Simulation summary

compound	space group	system	theory	mean nearest-neighbor separation [Å]	film thickness t from the outermost nuclear positions [Å]	smallest interatomic separation [Å]
(010)-oriented ZrGeO₄ surface	Cmmm, orthorhombic	6.7 Å thin film	PBEsol	1.909	6.114	1.833